Within HSE06 ΔSCF on r2SCAN+rVV10 geometries, a C atom (in C7H10HfN; bonded to 3 H and N) of the adsorbed product of the step O-Hf(C5H5)(NMe2)2* → O-Hf(C5H5)(NMeCH2)* + HNMe2 (earlier: HfCp(NMe2)3 binds at O-H and loses NMe2 as HNMe2) on OH-terminated α-cristobalite SiO2(101) bearing 4.9 single Si–OH groups per square nanometer (surface coverage 0.61 nm⁻²) (remark: not checked against measurements; the product may have lower forms) is found to have a core-level C 1s binding-energy shift (relative to C bonded to 3 H and N in gaseous HfCp(NMe2)3) of -0.34 eV.